First-principles data

r²SCAN+rVV10 gives one NH3 molecule in amorphous SiO2 of low density (at one cell's lowest site, centred 2.16 Å from the nearest atom of the undisturbed glass, closest contact N to Si 1.90 Å, at rest) (remark: the glass is a bond-switching model) a q_Bader(molecule) of 0.06 e, a maximum intramolecular bond length d_max of 1.027 angstrom, a largest shift in position of a host atom of 1.34 angstrom, a distortion energy of the glass matrix of 1.89 eV and a residual E_strain (gas removed) of 0.31 eV.
r²SCAN+rVV10 predicts that one CO molecule in porous OSG low-k dielectric (SiCOH) with Si:CH3 = 3:2 (represented by Si27C18O45H54) (at rest in the deepest energy well of a single cell, centered 3.03 Å from the closest atom of the undisturbed matrix, with a closest contact of 2.77 Å between O and H) (remark: the glass is a bond-switching model) has a q_Bader(molecule) of -0.01 e, a bond length r of the molecule of 1.136 angstrom, a largest shift in position of a host atom of 0.11 angstrom and a distortion energy of the glass matrix of 0.00 eV.